Computed values

Calculations on a Ti_{Ga} center in GaAs (gallium(III) arsenide) with DD-RSH-CAM (remark: this method missed its lab check) yield a highest stable charge of 1 e and a lowest stable charge of -1 e.
Calculations on a W_{Ge} center in cristobalite-like germanium diselenide (space group I4̄2d) with HSE06 (remark: a charge may not be stable; a further charge may be stable) yield a highest stable charge of 2 e.
Calculations on a C_{S} center in molybdenite (molybdenum(IV) sulfide) (space group P6₃/mmc) with r²SCAN+rVV10 with HSE06 band edges (remark: a further charge may be stable) yield a highest stable charge of 0.00 e and a lowest stable charge of -1 e.
Calculations on a Pᵢ center in β-gallia (space group C2/m) with r²SCAN with HSE06 band edges (remark: a lower state may be missing) yield a highest stable charge of 5 e and a lowest stable charge of -1 e.
With r²SCAN with HSE06 band edges, we obtain for a H_{O} center in zircon-type hafnium orthosilicate (remark: the carriers may be the host's own; a further charge may be stable; this method missed its lab check) a highest stable charge of 1 e and a lowest stable charge of -1 e.
Calculations on a Mgᵢ center in AlSb (aluminum antimonide) with r²SCAN+rVV10 with HSE06 band edges (remark: a lower state may be missing; a further charge may be stable) yield a highest stable charge of 2 e.
Calculations on a Ni_{Mg} center in MgO (magnesia) with DD-RSH-CAM (remark: a further charge may be stable; this method missed its lab check) yield a highest stable charge of 2 e and a lowest stable charge of -1 e.
Calculations on a Clᵢ center in beta-silicon carbide with DD-RSH-CAM (remark: a lower state may be missing; this method missed its lab check) yield a highest stable charge of 1 e and a lowest stable charge of 0.00 e.
With HSE06, we obtain for a Ge_{In} center in In₃AlAs₄ (space group P4̄3m) (alloy with an ordered atomic arrangement) (remark: this method missed its lab check) a highest stable charge of 1 e and a lowest stable charge of 0.00 e.
Calculations on interstitial C in rhombohedral Bi2Te3 (space group R-3m) with r²SCAN+rVV10 with HSE06 band edges (remark: a lower state may be missing; a charge may not be stable; a further charge may be stable; this method missed its lab check) yield a highest stable charge of 4 e.
With HSE06, we obtain for a S_{N} center in h-boron nitride (remark: this method missed its lab check) a highest stable charge of 1 e and a lowest stable charge of -1 e.
Calculations on Er on Hf's site in monoclinic HfO2 (space group P21/c) with DD-RSH-CAM (remark: this method missed its lab check) yield a highest stable charge of 1 e and a lowest stable charge of -1 e.
With HSE06, we obtain for a Ge_{Se} center in 2H-tungsten diselenide a highest stable charge of 0.00 e and a lowest stable charge of -2 e.
With HSE06, we obtain for a H_{O} center in monoclinic zirconium oxide (Wyckoff position 4e, coordinated by 3 Zr and 1 O at an average distance of 2.21 Å) (remark: this method missed its lab check) a highest stable charge of 1 e and a lowest stable charge of -1 e.
With r²SCAN+rVV10 with HSE06 band edges, we obtain for Ir on W's site in 2H-WS2 (space group P63/mmc) a highest stable charge of 1 e and a lowest stable charge of -1 e.
Calculations on Ni on Ti's site in anatase TiO2 (space group I41/amd) with r²SCAN with HSE06 band edges (remark: a further charge may be stable; this method missed its lab check) yield a highest stable charge of 3 e and a lowest stable charge of -2 e.